DFT results

Compound	Case	Functional	Remark	Result
CCCC adsorbed on Si-terminated Mo3Si(110)	-	RPBE//rev-vdW-DF2	the same calculation in rev-vdW-DF2 missed its lab check	E<sub>form</sub> using CH<sub>4</sub> gas and H<sub>2</sub> gas as references 8.33 eV
chlorine substituting for oxygen in amorphous indium gallium zinc oxide (In:Ga:Zn = 4:2:3)	on the oxygen site formerly bound to gallium at 1.82 Å, zinc at 1.97 and 2.02 Å and indium at 2.26 Å, Fermi energy at the conduction band edge, with respect to ½Cl<sub>2</sub> and ½O<sub>2</sub>	r2SCAN	a learned potential made the glass; not checked against measurements; one site in one model; includes a lasting rearrangement of the glass	energy required to form the defect in charge state +1 1.60 eV
CoH(PF3)3 adsorbed on Si-terminated CoSi2(111)	-	optB88-vdW//rev-vdW-DF2	the same calculation in rev-vdW-DF2 missed its lab check	E<sub>f</sub> (vs. Co(s), HF(g), PH<sub>3</sub>(g), H<sub>2</sub>(g)) -7.47 eV
Rh(CH<sub>2</sub>CHCH<sub>2</sub>)<sub>2</sub>* on Rh(111)	-	RPBE//rev-vdW-DF2	the same calculation in rev-vdW-DF2 missed its lab check	energy of formation from Rh(s), CH<sub>4</sub>(g) and H<sub>2</sub>(g) 7.11 eV
CH2CH2OH adsorbed on Mo(110) precovered with 10.7 F per nm²	1.12 nm² cell	rev-vdW-DF2	this method missed its lab check on clean surfaces; the layer has a lower arrangement that the search missed	E<sub>f</sub> [CH<sub>4</sub>(g)/H<sub>2</sub>O(g)/H<sub>2</sub>(g) reference] 0.87 eV; ΔΔE_ads vs. clean surface (positive = weaker binding) -0.03 eV
Ta(CH<sub>3</sub>OH)N adsorbed on the nitrogen-terminated (10-11) face of epsilon-phase TaN	-	RPBE//rev-vdW-DF2	the same calculation in rev-vdW-DF2 missed its lab check	E<sub>f</sub> [Ta(s)/CH<sub>4</sub>(g)/H<sub>2</sub>O(g)/NH<sub>3</sub>(g)/H<sub>2</sub>(g) references] 0.45 eV
O interstitial in amorphous In<sub>2</sub>O<sub>3</sub>	at a site where it rests at charge 0 as a peroxide ion, with O bonded to In at 2.15 Å, In at 2.40 Å, and O bonded to In at 2.20 Å, In at 2.23 Å, In at 2.26 Å, Fermi level at the conduction band minimum, against ½O2	r2SCAN	a learned potential made the glass; not checked against measurements, and a related check on crystals missed; a single hole may be bound too weakly; one site in one model	energy required to form the defect in charge state -1 0.77 eV
interstitial F in amorphous In-Ga-Zn oxide (In:Ga:Zn = 1:1:4)	at a site where it rests at charge -1 as a fluoride ion, with F bonded to Zn at 1.92 Å, In at 2.11 Å, Fermi level at the conduction band minimum, against ½F2	r2SCAN	a learned potential made the glass; not checked against measurements; one site in one model	energy required to form the defect in charge state -1 -2.97 eV
CH<sub>2</sub>CHC* on Ru(10-15)	-	RPBE//rev-vdW-DF2	the same calculation in rev-vdW-DF2 missed its lab check	E<sub>form</sub> using CH<sub>4</sub> gas and H<sub>2</sub> gas as references 2.95 eV
one N atom replacing one O atom in a-InGaZnO<sub>4</sub> at a reduced density of 5.53 g/cm³	on the oxygen site formerly bound to gallium at 1.83 Å, zinc at 1.98 and 2.49 Å and indium at 2.16 Å, Fermi energy at the conduction band edge, with respect to ½N<sub>2</sub> and ½O<sub>2</sub>	DD-PBE0	a learned potential made the glass; not checked against measurements, and a related check on crystals missed; one site in one model	energy required to form the defect in charge state +1 6.55 eV; energy required to form the defect in charge state -1 3.43 eV
SiCl2I adsorbed on Si-terminated hexagonal MoSi2(10-11)	-	rev-vdW-DF2	this method missed its lab check; the surface itself rearranges; some starts fell apart, so it may be short-lived	E<sub>form</sub> using HCl, SiH<sub>4</sub>, HI and H<sub>2</sub> gases as references -3.33 eV
an O vacancy in amorphous In-Ga-Zn oxide (In:Ga:Zn = 3:2:1)	mean over 3 sites with 1 In + 2 Ga around the O site, Fermi level at the conduction band minimum, against ½O2	HSE06	a learned potential made the glass; not checked against measurements; some of its traps are shallow in r2SCAN, and may ionise in a larger cell	energy required to form the defect in charge state 0 3.90 eV
Co(acac) adsorbed on Co/Si-terminated CoSi(100)	acac: acetylacetonate	optB88-vdW//rev-vdW-DF2	the same calculation in rev-vdW-DF2 missed its lab check	E<sub>f</sub> (vs. Co(s), CH<sub>4</sub>(g), H<sub>2</sub>O(g), H<sub>2</sub>(g)) 4.04 eV
substitutional F on the O site in amorphous In-Ga-O (In:Ga = 1:1)	mean across 5 sites, defect anion's nearest neighbours 1 In and 1 Ga, Fermi level at E<sub>c</sub>, referred to ½F<sub>2</sub> and ½O<sub>2</sub>	HSE06	a learned potential made the glass; not checked against measurements; some sites trap no further electrons	energy required to form the defect in charge state +1 -0.90 eV
CH<sub>2</sub>CCHC on Al-terminated θ-CuAl<sub>2</sub>(001)	-	r²SCAN+rVV10//rev-vdW-DF2	the same calculation in rev-vdW-DF2 missed its lab check; the surface itself rearranges	E<sub>form</sub> using CH<sub>4</sub> gas and H<sub>2</sub> gas as references 5.37 eV
adsorbed CH<sub>2</sub>CHC on Al-terminated Al<sub>3</sub>Ta(110)	-	RPBE//rev-vdW-DF2	the same calculation in rev-vdW-DF2 missed its lab check	E<sub>form</sub> using CH<sub>4</sub> gas and H<sub>2</sub> gas as references 4.49 eV
interstitial H near the interface of SiO2 on Si(001) under 1.5% biaxial compression	0.5 Å into the amorphous SiO2 from interface 1, bonded to 1 Si at charge +1, bonded to 1 Si at charge -1, Fermi level at the VBM of Si, against H2 molecules	HISS	one site in one model; a lower state of another sort isn't counted; not checked against measurements	formation energy of the -1 charge state 2.39 eV
Cp adsorbed on Al/Sc-terminated Al3Sc(111)	-	r²SCAN+rVV10//rev-vdW-DF2	the same calculation in rev-vdW-DF2 missed its lab check	E<sub>form</sub> using CH<sub>4</sub> gas and H<sub>2</sub> gas as references 5.09 eV
SiClI<sub>2</sub> adsorbed on δ-Ni<sub>2</sub>Si(100) (b < a < c setting) with Ni termination	-	optB88-vdW//rev-vdW-DF2	the same calculation in rev-vdW-DF2 missed its lab check; a bond is so stretched that an adsorbate may be little more than its pieces; some starts fell apart, so it may be short-lived	E<sub>form</sub> using HCl, SiH<sub>4</sub>, HI and H<sub>2</sub> gases as references -4.84 eV
CH3CH2C(O)CHCHCHCH adsorbed on Ni(111)	-	r²SCAN+rVV10//rev-vdW-DF2	the same calculation in rev-vdW-DF2 missed its lab check	E<sub>f</sub> [CH<sub>4</sub>(g)/H<sub>2</sub>O(g)/H<sub>2</sub>(g) reference] 6.46 eV
a-HfO<sub>2</sub>/a-In<sub>3</sub>GaZn<sub>2</sub>O<sub>8</sub> interface with a nearby oxygen vacancy	5.0 Å deep in a-In<sub>3</sub>GaZn<sub>2</sub>O<sub>8</sub> from interface 1, bonded to 3 Ga and 1 Zn, for E<sub>F</sub> at the valence band edge of a-In<sub>3</sub>GaZn<sub>2</sub>O<sub>8</sub> and O<sub>2</sub> molecules as the reservoir	HISS	one site in one model; not checked against measurements	formation energy of the 0 charge state 4.32 eV
adsorbed SiHOH on Si-terminated Mo<sub>5</sub>Si<sub>3</sub>(110)	-	r²SCAN+rVV10//rev-vdW-DF2	the same calculation in rev-vdW-DF2 missed its lab check	E<sub>f</sub> [H<sub>2</sub>O(g)/SiH<sub>4</sub>(g)/H<sub>2</sub>(g) reference] -1.66 eV
Al(CH<sub>2</sub>CHCH<sub>2</sub>) on Al/Ni-terminated NiAl(110)	-	optB88-vdW//rev-vdW-DF2	the same calculation in rev-vdW-DF2 missed its lab check	energy of formation from Al(s), CH<sub>4</sub>(g) and H<sub>2</sub>(g) 2.19 eV
nitrogen substituting for oxygen in amorphous indium gallium zinc oxide (In:Ga:Zn = 5:1:3)	at an O site originally bonded to In at 2.07 Å, Zn at 2.15 Å, In at 2.23 Å, In at 2.34 Å, Fermi level at the conduction band minimum, against ½N2 and ½O2	DD-PBE0	a learned potential made the glass; not checked against measurements, and a related check on crystals missed; one site in one model; may include the glass's own relaxation	energy required to form the defect in charge state +1 5.51 eV; energy required to form the defect in charge state -1 4.04 eV